Q: What does DFT-r2SCAN give for KBaSi4 (C2221)?
A: The density is 3.21 g/cm³, the energy above competing phases is 104 meV/atom, the cohesive energy is 3.76 eV/atom and the states at Fermi level is 0.51 per eV per atom.

Task: estimate the r²SCAN+rVV10 result for orthorhombic VCu2CsS4 (Ama2).
Answer: density 3.91 g/cm³, energy above competing phases -31 meV/atom and cohesive energy 4.29 eV/atom